1. decomposition of adsorbed Al(N(CH<sub>3</sub>)<sub>2</sub>)2Cl to adsorbed Al(N(CH<sub>3</sub>)<sub>2</sub>)2 and adsorbed Cl on RuAl(110) terminated by both Al and Ru: optB88-vdW//rev-vdW-DF2 (remark: this method puts whole depositions too far uphill) reaction energy for separately adsorbed reactants and products 0.51 eV
2. hydrogen loss from adsorbed CHCHCHC (CHCHCHC* → CCHCHC* + H*) on the Mo/Si-terminated (110) slab of tetragonal MoSi<sub>2</sub>: r2SCAN+rVV10//rev-vdW-DF2 (remark: not checked against measurements) reaction energy for separately adsorbed reactants and products -0.01 eV
3. reaction Al(N(CH3)2)2* → Al(N(CH3)2)* + N(CH3)2* on Al/Cu-terminated η2-CuAl(001) (axes b < c < a): r2SCAN+rVV10//rev-vdW-DF2 (remark: this method puts whole depositions too far uphill) reaction energy for separately adsorbed reactants and products 0.63 eV
4. Zn<sub>2</sub>SiO<sub>4</sub> (amorphous), reaction Zn-O + HCl → Zn-Cl + H-O of one molecule with one Zn-O bond, for one 2.04 Å bond chosen for a low-energy transition state, attacked Zn bonded to 5 O, leaving O bonded to 1 Si and 2 Zn at 104° and 125° to that bond: r2SCAN+rVV10 (remark: this method missed its lab check on reaction energies; a learned potential made the glass; other bonds change too; the search is unsure in glasses with a metal; the molecule falls apart with no barrier; includes a settling of the glass itself) overall reaction energy from the free gas molecule and guest-free glass to the product (negative if downhill) -1.76 eV